formula	symmetry	case	method	remark	rigid ΔW_sep per Be atom (doped minus pure crystal) [eV]	critical stress σc for rigid cleavage, estimated at the r²SCAN peak-stress opening [GPa]	relative shift of the maximum traction from the pure-crystal value, estimated at the opening of maximum traction in r2SCAN [%]
cubic Si	Fd3̄m	decohesion at a (111) layer of beryllium atoms substituting for silicon, beryllium sheet concentration 1.95/nm², equivalent to 1 in every 4 primitive planar cells, neutral supercell, split at an interlayer distance of 2.36 Å	r2SCAN+rVV10 on r2SCAN geometries	not checked against measurements	-1.00	21.1	-7.3